Computed values

| Formula | Symmetry | Case | Theory | Ir quadrupole splitting [mm/s] | Electric field gradient (EFG) Vzz at iridium nuclei [×10²¹ V/m²] | Electric field gradient asymmetry η at the iridium nucleus |
|---|---|---|---|---|---|---|
| NiIr | R-3m | 193Ir Mössbauer spectrum | r2SCAN meta-GGA | 0.77 | 5.01 | 0.00 |